compound  space group  system  method  remark  result
ScSbSeTe2  R3m, rhombohedral  under -1% of biaxial strain in the (0001) plane (on the ordered crystal's own axes)  LDA  doubtful  average DOS within approximately ±0.4 eV of the Fermi level 0.079 states/eV per atom
FeB-type TiSi  Pnma, orthorhombic  neutral Ti interstitial, 32-atom cell  r²SCAN  -  average DOS within approximately ±0.4 eV of the Fermi level 0.465 states/eV per atom
Rh2Ni3Al10  P4/mmm, tetragonal  neutral Ni antisite on the Rh site, 30-atom cell  PW91  -  average DOS within approximately ±0.4 eV of the Fermi level 0.440 states/eV per atom
ZrN  Immm  under +3% of biaxial strain in the (110) plane  r²SCAN  -  average DOS within approximately ±0.4 eV of the Fermi level 0.328 states/eV per atom
FeCu3Co4Mn4Ni4  I4mm, tetragonal  -  GGA-PBE  -  average DOS within approximately ±0.4 eV of the Fermi level 0.945 states/eV per atom; spin polarization near the Fermi level 3.26 %; largest on-site spin moment 2.930 μ_B; mixing enthalpy with respect to P4mm FeCoMnNi and P4mm CuCoMnNi 0.625 meV atom⁻¹
ordered Hf0.25Zr0.75N  C2/m, monoclinic  neutral Hf-site vacancy, 32-atom cell  GGA-PBE  -  average DOS within approximately ±0.4 eV of the Fermi level 0.267 states/eV per atom
delta-MoN  P63mc  C substituting for N (site 2 of 2), 1 in 16  GGA-PBEsol  -  average DOS within approximately ±0.4 eV of the Fermi level 0.429 states/eV per atom
Ti2CN  P4/mmm, tetragonal  Se dopant on a C site, 1 in 8  GGA-PBEsol  -  average DOS within approximately ±0.4 eV of the Fermi level 0.349 states/eV per atom
ordered Ge0.25Si0.75  R-3m, rhombohedral  neutral Ge-site vacancy, 32-atom cell  LDA  -  average DOS within approximately ±0.4 eV of the Fermi level 0.480 states/eV per atom
Si-II  -  -  WC  -  average DOS within approximately ±0.4 eV of the Fermi level 0.357 states/eV per atom
NbWMo2S8  P1  -  GGA-PBEsol  doubtful  average DOS within approximately ±0.4 eV of the Fermi level 0.243 states/eV per atom
Hf4ZrTi2IrSi8  Pm, monoclinic  Al dopant on a Si site (site 8 of 8), 1 in 16  GGA-PBEsol  -  average DOS within approximately ±0.4 eV of the Fermi level 0.423 states/eV per atom
TaNbCN  P3m1, trigonal  -  r²SCAN  -  average DOS within approximately ±0.4 eV of the Fermi level 0.487 states/eV per atom
ordered Ga0.75Al0.25As0.5Sb0.5  P3m1, trigonal  -  TPSS  -  average DOS within approximately ±0.4 eV of the Fermi level 0.038 states/eV per atom
W3Mo2C2P3  P3m1, trigonal  Ta dopant on a Mo site (site 2 of 2), 16.7% Ta  GGA-PBEsol  -  average DOS within approximately ±0.4 eV of the Fermi level 0.347 states/eV per atom
LuNbSe4  P-6m2  Ta substituting for Nb, under -1% of biaxial strain in the (0001) plane, 1 in 4  r2SCAN+D3(BJ)-ATM  doubtful  average DOS within approximately ±0.4 eV of the Fermi level 0.703 states/eV per atom
Hf6Al2CN  C2/m, monoclinic  neutral Al antisite on the Hf site (next to 1 C and 1 N), 30-atom cell  r²SCAN  -  average DOS within approximately ±0.4 eV of the Fermi level 0.489 states/eV per atom
HfTi3N4  Cmmm  Pb substituting for Ti (site 2 of 2), 16.7% Pb  GGA-PBE  -  average DOS within approximately ±0.4 eV of the Fermi level 0.498 states/eV per atom
ScAu3  P6_3/mmc, hexagonal  neutral Au interstitial, 24-atom cell  GGA-PBE  -  average DOS within approximately ±0.4 eV of the Fermi level 0.490 states/eV per atom
Si7C  R3, rhombohedral  -  GGA-PBE  doubtful  average DOS within approximately ±0.4 eV of the Fermi level 0.152 states/eV per atom
NbW3S8  Cm, monoclinic  -  r2SCAN+rVV10  doubtful  average DOS within approximately ±0.4 eV of the Fermi level 0.224 states/eV per atom
AgSe  F-43m, cubic  -  PBE+D4  -  average DOS within approximately ±0.4 eV of the Fermi level 0.810 states/eV per atom
CuZnO2  P3m1, trigonal  N dopant on an O site (site 3 of 6), 1 in 18  vdW-DF2  -  average DOS within approximately ±0.4 eV of the Fermi level 0.730 states/eV per atom
CrSi  P213  neutral Cr vacancy, 32-atom cell  LDA  -  average DOS within approximately ±0.4 eV of the Fermi level 0.903 states/eV per atom
TaW2MoS8  Pmm2, orthorhombic  Sb dopant on a W site (site 1 of 2), 1 in 4  PBE+D3(BJ)  -  average DOS within approximately ±0.4 eV of the Fermi level 0.185 states/eV per atom
WVS3Se  P3m1, trigonal  Cl dopant on a Se site, 25% Cl  GGA-PBEsol  -  average DOS within approximately ±0.4 eV of the Fermi level 0.326 states/eV per atom
TaWSe4  P-3m1, trigonal  Cl dopant on a Se site (site 4 of 4), 1 in 24  rev-vdW-DF2  -  average DOS within approximately ±0.4 eV of the Fermi level 0.351 states/eV per atom
CsFe2SiAs  I4mm, tetragonal  Rb dopant on a Cs site, 1 in 5  GGA-PBEsol  -  average DOS within approximately ±0.4 eV of the Fermi level 0.804 states/eV per atom; spin polarization near the Fermi level -61.91 %; net spin magnetisation per cell 11.54 μ_B; largest on-site spin moment 1.353 μ_B
NbMoCN  P3m1, trigonal  Sb dopant on a Mo site, 25% Sb  GGA-PBE  -  average DOS within approximately ±0.4 eV of the Fermi level 0.451 states/eV per atom
HfTi2N3  P-3m1, trigonal  neutral Ti-site vacancy, 24-atom cell  GGA-PBE  -  average DOS within approximately ±0.4 eV of the Fermi level 0.344 states/eV per atom
TiNbS4  Cmmm, orthorhombic  Cl dopant on a S site (next to 2 Nb and 1 Ti), 1 in 16  AM05  -  average DOS within approximately ±0.4 eV of the Fermi level 0.423 states/eV per atom
Ta2WMoP4  Amm2  neutral Ta vacancy (site 1 of 2), 24-atom cell  r²SCAN  -  average DOS within approximately ±0.4 eV of the Fermi level 0.347 states/eV per atom